Crystal & System & Functional & Remark & ¹⁷O quadrupole coupling C_Q (eQV_zz/h) [MHz] \\
\hline
amorphous phase of In-Ga-Zn-O with 1:2:1 cation stoichiometry & O atom (bonded to 1 In and 2 Ga; 4.00 Å from the defect) at an O vacancy holding one H (charge +1; as H on metal; the missing O was bonded to 2 In and 1 Ga; nearest metals In at 2.0 Å, In at 2.1 Å, Ga at 3.0 Å, In at 3.3 Å and Zn at 3.3 Å) & HSE06 on r2SCAN geometries & such values missed their lab check; a learned potential made the glass & 6.02 \\